Calculated properties

C16H16N2O2 (P-1, no. 2) | hybrid DFT (HSE06) | calculated min. direct gap 3.44 eV | calculated band gap with SOC 3.41 eV
CeCl2F2 (Cmmm) | r2SCAN+rVV10 | calculated min. direct gap 1.17 eV